{"formula": "hexagonal KNbS2", "sg": "P63/mmc, no. 194", "xc": "r2SCAN meta-GGA", "modulus of elasticity in shear [GPa]": 49, "elastic modulus (E) [GPa]": 121}
{"formula": "orthorhombic Ir3Si4", "sg": "Pnma, no. 62", "xc": "r2SCAN meta-GGA", "modulus of elasticity in shear [GPa]": 52, "elastic modulus (E) [GPa]": 144}
{"formula": "tetragonal K8Tl3Ta2O6F9", "sg": "I4mm, no. 107", "xc": "r2SCAN meta-GGA", "modulus of elasticity in shear [GPa]": 22, "elastic modulus (E) [GPa]": 57}
{"formula": "orthorhombic K5Tl3O", "sg": "Immm, no. 71", "xc": "r²SCAN+rVV10", "modulus of elasticity in shear [GPa]": 7, "elastic modulus (E) [GPa]": 18}
{"formula": "hexagonal Mo5N3", "sg": "P63/mmc, no. 194", "xc": "r2SCAN meta-GGA", "modulus of elasticity in shear [GPa]": 110, "elastic modulus (E) [GPa]": 298}
{"formula": "Li13InNb14O28", "sg": "P-3", "xc": "r2SCAN meta-GGA", "modulus of elasticity in shear [GPa]": 90, "elastic modulus (E) [GPa]": 227}
{"formula": "tetragonal DySF", "sg": "P4/nmm, no. 129", "xc": "r²SCAN+rVV10", "modulus of elasticity in shear [GPa]": 67, "elastic modulus (E) [GPa]": 171}
{"formula": "Re7CN2", "sg": "P-6m2", "xc": "r2SCAN meta-GGA", "modulus of elasticity in shear [GPa]": 236, "elastic modulus (E) [GPa]": 597}
{"formula": "tetragonal Zr3Si2", "sg": "P4/mbm, no. 127", "xc": "r2SCAN meta-GGA", "modulus of elasticity in shear [GPa]": 94, "elastic modulus (E) [GPa]": 231}
{"formula": "tetragonal Ni2Pt7", "sg": "I4/mmm, no. 139", "xc": "r2SCAN meta-GGA", "modulus of elasticity in shear [GPa]": 88, "elastic modulus (E) [GPa]": 237}
{"formula": "monoclinic Li2HfSe3", "sg": "C2/m, no. 12", "xc": "r2SCAN meta-GGA", "modulus of elasticity in shear [GPa]": 29, "elastic modulus (E) [GPa]": 71}
{"formula": "rhombohedral Ir4SiTe7", "sg": "R3, no. 146", "xc": "r2SCAN meta-GGA", "modulus of elasticity in shear [GPa]": 73, "elastic modulus (E) [GPa]": 184}